Calculated properties

r2SCAN+rVV10 run on amorphous Al2O3 with 7.2 OH per nm², reaction Mo(CO)6 → Mo(CO)5* + CO at a full inhibitor layer of benzenethiol (bound by PhSH + OH* → C6H5S* + H2O; 2.7 per nm²), less one molecule per cell,, 1.11 nm² cell (remark: one patch of a glass that a learned potential made; the slab has a lower form) finished: reacting Mo–O bond distance at the saddle point = 2.86 Å, reacting Mo–C bond distance at the saddle point = 2.85 Å